First-principles data

crystal  space group  case  functional  remark  result
orthorhombic titanium disilicide (TiSi₂)  Cmcm, No. 63  sulfur interstitial (Sᵢ), a further low-energy defect structure, host Si shifted out of lattice positions, 2 Si and 3 Ti around the S atom, which lies 1.13 Å from the closest ideal Si site  r²SCAN  -  partial charge on sulfur from Bader analysis -1.52 e; sulfur atomic volume V from Bader partitioning 16.1 Å³
cubic magnesium zinc selenide MgZn₇Se₈  F4̄3m, No. 216  ruthenium replacing zinc (RuZn), atomically ordered alloy, substitution at the 4b Wyckoff site, 4 neighbouring Se atoms, average site–Se distance 2.47 Å  HSE  less sure for a partly filled d or f shell; the host's gap may be too narrow  (+2/+1) CTL above the VBM 0.40 eV; (+2/+1) CTL below the CBM 2.09 eV; (+1/0) CTL above the VBM 0.81 eV; (+1/0) CTL below the CBM 1.69 eV; (0/−1) CTL above the VBM 1.88 eV; (0/−1) CTL below the CBM 0.62 eV
rutile germanium oxide  -  gallium–aluminum complex (GaGe–AlGe), charge -1, spin 1/2, about Cs symmetry, nucleus: O with 1 Ge at 1.95 Å, 1 Al at 1.98 Å and 1 Ga at 2.05 Å, with the most spin  HSE  -  PAW-sphere p spin population of the atom 0.670 electrons
gaseous Mg(NH2)(NHtBu)  -  name: amido(tert-butylamido)magnesium  ωB97M-V//ωB97X-D3(BJ)  -  N(2p) character of the hole left by vertical ionisation 84 %; C(2p) character of the hole left by vertical ionisation 8 %; r.m.s. radius of the orbital that loses an electron on vertical ionisation 1.4 Å